First-principles data

B3LYP-D4/C-PCM with no outer waters predicts that the [Ru(C5H7O2)2(H2O)2]⁺ cation in water (octahedral, doublet, ligand bound by 4 carbonyl O; ligand, in any protonation state: acetylacetonate) has a shortest bond length from Ru to the ligand's carbonyl O of 1.976 Å, a longest bond length from Ru to the ligand's carbonyl O of 2.006 Å and a Ru–O(water) bond distance of 2.118 Å.